DFT results

Formula  Symmetry  Method  Result
tetragonal La2Pd2Sb  P4/mbm, tetragonal  DFT-r2SCAN  electrons per atom (filled shells, La 5d) 2.0; band centre from the Fermi level (filled shells, La 5d) -2.55 eV; electrons per atom (filled shells, La 4f) 0.2; band centre from the Fermi level (filled shells, La 4f) -2.02 eV; electrons per atom (filled shells, Pd 4d) 9.3; band centre from the Fermi level (filled shells, Pd 4d) -3.34 eV
tetragonal Fe5Rh  P4/mmm, tetragonal  DFT-r2SCAN  electrons per atom (filled shells, Fe 3d) 6.7; band centre from the Fermi level (filled shells, Fe 3d) -2.59 eV; electrons per atom (filled shells, Rh 4d) 8.4; band centre from the Fermi level (filled shells, Rh 4d) -2.97 eV
MgHf2  I4/mmm  DFT-r2SCAN  electrons per atom (filled shells, Hf 5d) 3.2; band centre from the Fermi level (filled shells, Hf 5d) -1.70 eV
CaAu5Al  I-4m2  DFT-r2SCAN  electrons per atom (filled shells, Au 5d) 9.7; band centre from the Fermi level (filled shells, Au 5d) -4.79 eV; electrons per atom (filled shells, Al 3p) 2.6; band centre from the Fermi level (filled shells, Al 3p) -4.12 eV
rhombohedral NdBr2F  R3m, rhombohedral  r2SCAN+rVV10  electrons per atom (filled shells, Nd 5d) 1.2; band centre from the valence band top (filled shells, Nd 5d) -2.59 eV; electrons per atom (filled shells, Br 4p) 5.4; band centre from the valence band top (filled shells, Br 4p) -1.17 eV; electrons per atom (filled shells, F 2p) 5.5; band centre from the valence band top (filled shells, F 2p) -4.64 eV
hexagonal ScZr5  P-62m, hexagonal  DFT-r2SCAN  electrons per atom (filled shells, Sc 3d) 1.8; band centre from the Fermi level (filled shells, Sc 3d) -1.20 eV; electrons per atom (filled shells, Zr 4d) 3.1; band centre from the Fermi level (filled shells, Zr 4d) -1.36 eV
orthorhombic Sc2Pt4InSi  Amm2, orthorhombic  DFT-r2SCAN  electrons per atom (filled shells, Sc 3d) 1.8; band centre from the Fermi level (filled shells, Sc 3d) -2.64 eV; electrons per atom (filled shells, Pt 5d) 9.0; band centre from the Fermi level (filled shells, Pt 5d) -3.62 eV; electrons per atom (filled shells, In 5s) 1.2; band centre from the Fermi level (filled shells, In 5s) -6.47 eV
orthorhombic Pd8AgSb2  Immm, orthorhombic  DFT-r2SCAN  electrons per atom (filled shells, Sb 5p) 3.2; band centre from the Fermi level (filled shells, Sb 5p) -4.68 eV
triclinic AgSbP2S6  P-1, triclinic  r2SCAN+rVV10  electrons per atom (filled shells, Ag 4d) 9.9; band centre from the valence band top (filled shells, Ag 4d) -2.95 eV; electrons per atom (filled shells, Sb 5s) 1.9; band centre from the valence band top (filled shells, Sb 5s) -8.29 eV; electrons per atom (filled shells, Sb 5p) 2.3; electrons per atom (filled shells, P 3p) 2.9
triclinic C14H18Cu2N2O14  P-1, triclinic  r2SCAN+rVV10  electrons per atom (filled shells, C 2p) 2.3; band centre from the valence band top (filled shells, C 2p) -5.68 eV; electrons per atom (filled shells, O 2p) 4.9; band centre from the valence band top (filled shells, O 2p) -4.25 eV
orthorhombic Y2InGe2  Cmmm, orthorhombic  DFT-r2SCAN  electrons per atom (filled shells, Y 4d) 2.1; band centre from the Fermi level (filled shells, Y 4d) -2.47 eV; electrons per atom (filled shells, In 5s) 1.2; band centre from the Fermi level (filled shells, In 5s) -5.47 eV; electrons per atom (filled shells, In 5p) 2.1; band centre from the Fermi level (filled shells, In 5p) -2.63 eV
triclinic C22H18Ag4N4O8  P-1, triclinic  r2SCAN+rVV10  electrons per atom (filled shells, N 2p) 3.4; band centre from the valence band top (filled shells, N 2p) -5.25 eV; electrons per atom (filled shells, H 1s) 0.6; band centre from the valence band top (filled shells, H 1s) -5.64 eV
triclinic CsHg2TiI8  P-1, triclinic  r2SCAN+U+rVV10  electrons per atom (filled shells, I 5p) 5.4; band centre from the valence band top (filled shells, I 5p) -1.71 eV
rhombohedral Ag6HgF8  R-3, rhombohedral  DFT-r2SCAN  electrons per atom (filled shells, Ag 4d) 9.9; band centre from the valence band top (filled shells, Ag 4d) -1.29 eV; electrons per atom (filled shells, Hg 5d) 9.9; band centre from the valence band top (filled shells, Hg 5d) -4.82 eV; electrons per atom (filled shells, F 2p) 5.7; band centre from the valence band top (filled shells, F 2p) -3.59 eV
La2InGa2  P4/mbm  DFT-r2SCAN  electrons per atom (filled shells, In 5p) 2.0; band centre from the Fermi level (filled shells, In 5p) -1.92 eV; electrons per atom (filled shells, Ga 4s) 1.1; band centre from the Fermi level (filled shells, Ga 4s) -5.94 eV; electrons per atom (filled shells, Ga 4p) 2.1; band centre from the Fermi level (filled shells, Ga 4p) -1.79 eV
trigonal YMg2P2  P-3m1, trigonal  DFT-r2SCAN  electrons per atom (filled shells, Y 4d) 2.3; electrons per atom (filled shells, P 3p) 4.6; band centre from the Fermi level (filled shells, P 3p) -4.17 eV
tetragonal ThNBr  P4/nmm, tetragonal  r2SCAN+rVV10  electrons per atom (filled shells, Th 6d) 1.9; band centre from the valence band top (filled shells, Th 6d) -2.78 eV; electrons per atom (filled shells, Th 5f) 0.7; band centre from the valence band top (filled shells, Th 5f) -1.30 eV; electrons per atom (filled shells, N 2p) 3.8; band centre from the valence band top (filled shells, N 2p) -1.45 eV
monoclinic ScZrFeSi2  C2/m, monoclinic  DFT-r2SCAN  electrons per atom (filled shells, Sc 3d) 1.9; band centre from the Fermi level (filled shells, Sc 3d) -1.71 eV; electrons per atom (filled shells, Zr 4d) 3.2; band centre from the Fermi level (filled shells, Zr 4d) -2.41 eV; electrons per atom (filled shells, Fe 3d) 6.9; band centre from the Fermi level (filled shells, Fe 3d) -2.26 eV
tetragonal Ca4ZnCoSi4O14  P-4, tetragonal  r2SCAN+U  electrons per atom (filled shells, O 2p) 5.2; band centre from the valence band top (filled shells, O 2p) -3.56 eV
Ti5MoMn4  P4/mmm  DFT-r2SCAN  electrons per atom (filled shells, Ti 3d) 2.9; band centre from the Fermi level (filled shells, Ti 3d) -1.60 eV; electrons per atom (filled shells, Mo 4d) 5.6; band centre from the Fermi level (filled shells, Mo 4d) -1.82 eV; electrons per atom (filled shells, Mn 3d) 5.8; band centre from the Fermi level (filled shells, Mn 3d) -2.27 eV
monoclinic CsCdI3  C2/m, monoclinic  r2SCAN+rVV10  electrons per atom (filled shells, Cs 5p) 6.0; band centre from the valence band top (filled shells, Cs 5p) -7.35 eV; electrons per atom (filled shells, Cd 4d) 10; band centre from the valence band top (filled shells, Cd 4d) -7.72 eV; electrons per atom (filled shells, I 5p) 5.6; band centre from the valence band top (filled shells, I 5p) -1.15 eV
orthorhombic CaRhGa4  Pmma, orthorhombic  DFT-r2SCAN  electrons per atom (filled shells, Rh 4d) 8.4; band centre from the Fermi level (filled shells, Rh 4d) -3.06 eV; electrons per atom (filled shells, Ga 4s) 1.1; band centre from the Fermi level (filled shells, Ga 4s) -6.38 eV; electrons per atom (filled shells, Ga 4p) 2.2; band centre from the Fermi level (filled shells, Ga 4p) -3.30 eV
La3Al2Si2  Immm  DFT-r2SCAN  electrons per atom (filled shells, La 5d) 2.2; band centre from the Fermi level (filled shells, La 5d) -1.64 eV; electrons per atom (filled shells, La 4f) 0.1; band centre from the Fermi level (filled shells, La 4f) -1.53 eV; electrons per atom (filled shells, Al 3p) 2.1; band centre from the Fermi level (filled shells, Al 3p) -2.70 eV
orthorhombic C16H20S2  C222_1, orthorhombic  r2SCAN+rVV10  electrons per atom (filled shells, C 2p) 3.1; band centre from the valence band top (filled shells, C 2p) -5.83 eV; electrons per atom (filled shells, H 1s) 0.7; band centre from the valence band top (filled shells, H 1s) -5.87 eV; electrons per atom (filled shells, S 3p) 4.1; band centre from the valence band top (filled shells, S 3p) -3.91 eV
C4H12Cu2F4N2O4  C2/c  r2SCAN+rVV10  electrons per atom (filled shells, N 2p) 3.2; band centre from the valence band top (filled shells, N 2p) -4.62 eV; electrons per atom (filled shells, H 1s) 0.4; band centre from the valence band top (filled shells, H 1s) -7.43 eV; electrons per atom (filled shells, Cu 3d) 9.2; band centre from the valence band top (filled shells, Cu 3d) -2.16 eV
orthorhombic Sr5Mg2In  Pbam, orthorhombic  DFT-r2SCAN  electrons per atom (filled shells, In 5s) 1.7; band centre from the Fermi level (filled shells, In 5s) -5.09 eV; electrons per atom (filled shells, In 5p) 3.6; band centre from the Fermi level (filled shells, In 5p) -0.99 eV
orthorhombic Zn5Al7  Pmm2, orthorhombic  DFT-r2SCAN  electrons per atom (filled shells, Zn 3d) 9.9; band centre from the Fermi level (filled shells, Zn 3d) -7.96 eV; electrons per atom (filled shells, Al 3p) 2.5; band centre from the Fermi level (filled shells, Al 3p) -4.57 eV
orthorhombic Sc11Pd4In9  Cmmm, orthorhombic  DFT-r2SCAN  electrons per atom (filled shells, Sc 3d) 1.8; band centre from the Fermi level (filled shells, Sc 3d) -1.88 eV; electrons per atom (filled shells, Pd 4d) 9.2; band centre from the Fermi level (filled shells, Pd 4d) -3.87 eV; electrons per atom (filled shells, In 5s) 1.2; band centre from the Fermi level (filled shells, In 5s) -6.01 eV
PaPdCu4  F-43m  DFT-r2SCAN  electrons per atom (filled shells, Cu 3d) 9.7; band centre from the Fermi level (filled shells, Cu 3d) -3.42 eV
monoclinic Tl2AgUS4  P2/m, monoclinic  r2SCAN+rVV10  electrons per atom (filled shells, Tl 6s) 1.8; band centre from the valence band top (filled shells, Tl 6s) -4.79 eV; electrons per atom (filled shells, Tl 6p) 1.0; electrons per atom (filled shells, Ag 4d) 9.8; band centre from the valence band top (filled shells, Ag 4d) -3.44 eV; electrons per atom (filled shells, U 6d) 2.6
triclinic C20H34N2NiO4P2S4  P-1, triclinic  r2SCAN+rVV10  electrons per atom (filled shells, N 2p) 3.4; band centre from the valence band top (filled shells, N 2p) -5.32 eV; electrons per atom (filled shells, H 1s) 0.7; band centre from the valence band top (filled shells, H 1s) -6.01 eV; electrons per atom (filled shells, Ni 3d) 8.4; band centre from the valence band top (filled shells, Ni 3d) -1.99 eV
cubic Ba2RuNbO6  Fm-3m, cubic  DFT-r2SCAN  electrons per atom (filled shells, O 2p) 5.0; band centre from the Fermi level (filled shells, O 2p) -4.37 eV